{"formula": "O vacancy near the interface of a SiO₂ layer on the polar faces of GaN", "case": "4.1 Å deep in a-SiO₂ on N-face GaN (0001̄), interface 2, 2 Si neighbours", "xc": "HSE", "remark": "one site in one model; a metastable level; this method missed its lab check; includes rebonding", "vertical level above valence band of GaN (charge +2 to +1) [eV]": 3.62, "relaxation energy after the vertical transition (charge +2 to +1) [eV]": 2.52, "mass-weighted displacement ΔQ between the charge states (+2/+1) [amu^½ Å]": 8.9}
{"formula": "a Ga vacancy near the interface of Al2O3 on GaN(0001)", "case": "4.2 Å into the GaN from interface 2, the N face, (000-1), of GaN against Al2O3, at a site bonded to 4 N", "xc": "HSE", "remark": "one site in one model; this method missed its lab check", "vertical level above valence band of GaN (charge 0 to -1) [eV]": 1.94, "relaxation energy after the vertical transition (charge 0 to -1) [eV]": 0.51, "vertical level above valence band of GaN (charge -1 to 0) [eV]": 0.89, "relaxation energy after the vertical transition (charge -1 to 0) [eV]": 0.54, "mass-weighted displacement ΔQ between the charge states (0/-1) [amu^½ Å]": 2.7}